Calculated properties

## CaCrO7P2 (#2)
r2SCAN+U results
bulk modulus B: 67 GPa

## BHf3N3Y (#221)
DFT-r2SCAN results
bulk modulus B: 224 GPa

## GeSmTi (#139)
DFT-r2SCAN results
bulk modulus B: 86 GPa

## Cs8Hg7RhH8F48 (Cm)
DFT-r2SCAN results
bulk modulus B: 17 GPa

## HgCdO2 (C2/m)
DFT-r2SCAN results
bulk modulus B: 57 GPa

## ordered Ba0.2Sr0.8O (#12)
r2SCAN+rVV10 results
bulk modulus B: 91 GPa

## Ta3Si4 (I4/mmm)
DFT-r2SCAN results
bulk modulus B: 192 GPa

## N4Ti6Zn (#166)
DFT-r2SCAN results
bulk modulus B: 191 GPa